Calculated properties

PBEsol gives the (100) face of WPt2Ni (I4/mmm) (9.5 Å film) a γ_surf of 2.87 J m⁻².
r2SCAN+rVV10 predicts that the (110) face of Zr4N (Cmce) (5.6 Å film) has a DOS near EF (about ±0.2 eV) of 1.027 states/eV per atom.
LDA predicts that In3AlGa2P6 (Cm) has a hole effective mass (harmonic mean over directions) of 0.180 mₑ.
HSE12s gives the (010) face of ordered Mg1.5Zn4.5Al (Immm) (9.5 Å film) (remark: doubtful: it includes the strain energy of another functional's geometry) a γ_surf of 0.89 J m⁻².
PET-MAD-S 1.6 (machine-learned potential) gives the (110) surface of Y5RhAu4 (P4/mmm) (5.0 Å film) a γ_surf of 1.04 J m⁻².
PET-OMAD-S (machine-learned potential) predicts that ordered In0.6Al0.4As0.8Sb0.2 (Imm2) has a formation energy from the elements of -0.23 eV/atom.
HSE06 predicts that In substituting for V in Fr2VBr6 (Fm-3m) (1 in 4) has a net magnetic moment of the simulation cell (spin only) of 2.645 μ_B and a maximum atom-resolved spin moment of 1.085 μ_B.
TM gives N_O (site 1 of 4) in TiI2O7 (Cmc2_1) (1 in 28) a net magnetic moment of the simulation cell (spin only) of 1.008 μ_B and a maximum atom-resolved spin moment of 0.500 μ_B.
HSE06 gives Va_N^0 (site 2 of 2) in Ti3CN2 (P4/nmm) (48-atom cell, from the pure elements) (remark: doubtful: it includes the strain energy of another functional's geometry) a formation enthalpy of 2.72 eV.
DD-RSH-CAM predicts that delta-LiAlO2 has a computed maximum bandgap in the neighbourhood of the Fermi energy of 10.17 eV and a computed gap between the highest occupied and lowest unoccupied levels of 10.17 eV.
r2SCAN+rVV10 gives CaNi4Sb2 (I4/mcm) a formation energy from the elements of -0.38 eV/atom.
r2SCANh gives Te_I (site 2 of 2) in Cs4AgI3 (Cmmm) (1 in 12) (remark: doubtful: differences from other cells or methods may come from unequal k-meshes, smearings or other settings) a maximum atom-resolved spin moment of 0.477 μ_B.
PBEsol predicts that Hg_Ga in CuGaSn2O6 (R3) (1 in 4) has a DOS near EF (about ±0.4 eV) of 0.552 states/eV per atom.
r2SCAN+rVV10 predicts that CrGe2F6 (P-1) has a maximum atom-resolved spin moment of 3.326 μ_B.
LDA predicts that Sn3PbSe2Te2 (Fmm2) (remark: doubtful: it includes the strain energy of another functional's geometry) has a formation energy from the elements of -0.31 eV/atom.
r2SCAN gives Mo substituting for Fe (next to 4 Fe and 8 Ni) in Fe3Ni5 (Cmmm) (1 in 12) (remark: doubtful) a DOS near EF (about ±0.4 eV) of 0.679 states/eV per atom, a spin polarization near the Fermi level of -50.03 %, a net magnetic moment of the simulation cell (spin only) of 44.92 μ_B and a maximum atom-resolved spin moment of 3.107 μ_B.
HSE06 gives the (11-20) face of Cs4HgP2 (R-3m) (6.1 Å film) a mean NN distance of 3.018 Å, a vertical distance between the film's topmost and bottommost nuclei of 4.066 Å and a minimum atomic pair distance r_min of 2.397 Å.
PBEsol predicts that the (001) face of VNiGe (Pnma) (3.5 Å film) has a work function Φ of 4.39 eV.
r2SCAN predicts that the (010) face of Ir2Sn3 (C2/c) (9.0 Å film) has a DOS near EF (about ±0.2 eV) of 0.308 states/eV per atom.
SG4 predicts that Pt2Au3 (R-3m) has a DOS near EF (about ±0.2 eV) of 0.467 states/eV per atom.
r2SCAN+rVV10 predicts that Co substituting for Zr in Zr3O (P6322) (1 in 18) (remark: doubtful: it includes the strain energy of another functional's geometry) has an energy of substitution of 1.89 eV.
PBEsol predicts that the (001) surface of Pt8In (I4/mmm) (7.9 Å film) has a computed energy gap of 0.00 eV.
HSE06 predicts that Bi_i^0 in Sr8ZnBi5 (I-4) (28-atom cell, from the pure elements) (remark: doubtful: it includes the strain energy of another functional's geometry) has a formation enthalpy of -2.08 eV.
SevenNet-l3i5 (machine-learned potential) predicts that Va_O^0 (site 1 of 3) in Sc5CO5 (C2/m) (33-atom cell, from the pure elements) has a formation enthalpy of 6.73 eV.
r2SCAN predicts that a neutral Si vacancy (site 4 of 4) in GeSi7 (P2/c) (32-atom cell) has a computed gap between the highest occupied and lowest unoccupied levels of 0.000 eV.
r2SCAN gives Fe_In in NaCl-type InP (25% Fe) a DOS near EF (about ±0.4 eV) of 0.493 states/eV per atom, a spin polarization near the Fermi level of -9.69 %, a net magnetic moment of the simulation cell (spin only) of 3.496 μ_B and a maximum atom-resolved spin moment of 3.230 μ_B.
r2SCAN+SOC predicts that the (110) surface of HfZr2Zn3 (P4/mmm) (9.3 Å film) (remark: doubtful: it includes the strain energy of another functional's geometry) has a γ_surf of 1.88 J m⁻².
HSE06 gives Va_N^0 (next to 4 Ga) in In2Ga4N5As (P3) (36-atom cell, from the pure elements) (remark: doubtful: it includes the strain energy of another functional's geometry) a formation enthalpy of 3.59 eV.
rev-vdW-DF2 gives a neutral Ge vacancy (site 6 of 6) in Ge6STe5 (P1) (24-atom cell, from the pure elements) (remark: doubtful: it includes the strain energy of another functional's geometry) a formation enthalpy of 0.39 eV.
r2SCAN predicts that the (100) face of BaSr2Zn4 (Immm) (8.8 Å film) has a work function Φ of 2.76 eV.
r2SCAN+rVV10 predicts that a sheet of NaAlP2Se6 (C2) (2 layers) has an ionization potential (IP) of 6.35 eV.
PBEsol gives C_O (site 1 of 2) in KSrNb2O6 (Cmmm) (1 in 18) a DOS near EF (about ±0.4 eV) of 0.127 states/eV per atom.